Simulation summary

Ag3MnBr2Cl6 (P-1)
functional: r²SCAN+U+rVV10
principal component of the electric field gradient at the manganese site: -1.05 ×10²¹ V/m²
ηQ(Mn): 0.54
magnitude of CQ(Mn): 8.37 MHz
highest ν_NQR(Mn): 2.39 MHz
principal component of the electric field gradient at the bromine site: 36.8 ×10²¹ V/m²
ηQ(Br): 0.78

wesselsite (strontium copper tetrasilicate), temp. 300 K
functional: r2SCAN meta-GGA
4ph percentage of the scattering rate of heat-carrying modes: 13
percentage of lattice thermal conductivity from wave-like tunnelling: 39

tetragonal chalcocite (copper(I) sulfide), free carriers (electrons)
functional: HSE06+SOC
(S²σ/τ)_max at T = 300 K: 8.1 ×10¹⁰ W/(m K² s)
(S²σ/τ)_max at T = 900 K: 51 ×10¹⁰ W/(m K² s)

orthorhombic Fe1 Ir1 Pt1 Ta1 (Pmmm, no. 47)
functional: r²SCAN+SOC
Ir orbital moment for magnetization along the b axis: 0.008 μ_B
Pt orbital moment for magnetization along the b axis: 0.002 μ_B
μ_orb of Ta (spins ∥ a): -0.040 μ_B
μ_orb of Fe (spins ∥ a): 0.075 μ_B

orthorhombic Ir1 Sc1 Zn1 (Cmcm, no. 63)
functional: r2SCAN meta-GGA
magnitude of CQ(Ir): 348 MHz
highest ν_NQR(Ir): 186 MHz

monoclinic calcium pyrotantalate (Ca2Ta2O7) (C2/m, no. 12), Ni atom occupying a Ta lattice site
functional: r²SCAN with HSE06 band edges
remark: further charges may be stable
E(+2/+1) - E_VBM: 1.18 eV

monoclinic lithium orthoniobate (Li3NbO4) (P2/c, no. 13), Li antisite on the Nb site, at the allowed chemical potentials that minimize its formation energy
functional: r²SCAN with HSE06 band edges
defect formation energy E^f for a mid-gap Fermi level: 2.71 eV

xenotime ytterbium phosphate
functional: r²SCAN+D3
spin moment at the Yb site: 0.97 μ_B

triclinic Li2 Nb1 O3 (P-1, no. 2)
functional: r2SCAN meta-GGA
stiffness coefficient c44: 92.7 GPa
stiffness coefficient c55: 109 GPa
stiffness coefficient c66: 85.5 GPa
stiffness coefficient c14: 8.1 GPa
stiffness coefficient c15: -19.4 GPa
stiffness coefficient c16: 21.0 GPa

triclinic Cl8 H2 K1 Mn1 (P-1, no. 2)
functional: r²SCAN+U+rVV10
effective mass of electrons: 3.40 m₀

trigonal Mo1 S3 Se1 W1 (P3m1, no. 156)
functional: r²SCAN+SOC
remark: The undoped crystal's own electrons and holes change the coefficient by 10 μV/K or more up to 10¹⁹ per cm³ at 900 K, and the second set's often at heavier doping and lower temperature too. Those values hang on the gap, and on giving electrons and holes the same relaxation time. r2SCAN usually makes a gap too narrow. HSE06 gives these bands a gap of 1.08 eV
intrinsic Seebeck coefficient along the c axis at 600 K: 765 μV K⁻¹
intrinsic Seebeck coefficient along the c axis at 900 K: 477 μV K⁻¹

monoclinic P4 Ti1 (C2/c, no. 15)
functional: r2SCAN meta-GGA
energy above the convex hull: 55 meV atom⁻¹

monoclinic Ag2 O9 Ti4 (C2/m, no. 12), Al atom occupying a Ti lattice site, chemical potentials from equilibrium with the compound's decomposition products, position 4i, (x, y, z) = (0.3, 0, 0.61)
functional: r²SCAN with HSE06 band edges
remark: further charges may be stable
defect formation energy E^f for a mid-gap Fermi level: -0.33 eV

beta-gallium selenide, holes
functional: r²SCAN+SOC
Seebeck coefficient α for a doping density of 1e+21/cm³ at 300 K: 28 μV K⁻¹

monoclinic Ir3 Ni1 Ru1 (P21/m, no. 11)
functional: r2SCAN meta-GGA
ηQ(Ni): 0.15

chalcopyrite silver gallium selenide, Ga self-interstitial, at the allowed chemical potentials that minimize its formation energy
functional: r²SCAN with HSE06 band edges
remark: further charges may be stable
defect formation energy E^f for a mid-gap Fermi level: 1.94 eV